rev-vdW-DF2 gives SiH2I adsorbed on Ru/Si-terminated CsCl-type RuSi(110) precovered with 2.1 tmm per nm² (0.97 nm² cell, tmm: trimethylenemethane) a shortest bond from adsorbate Si to surface Ru of 2.34 Å, a shortest bond from adsorbate I to surface Ru of 2.79 Å, a Si-H bond length within the adsorbate of 1.50 Å and a Si-I bond length within the adsorbate of 2.68 Å.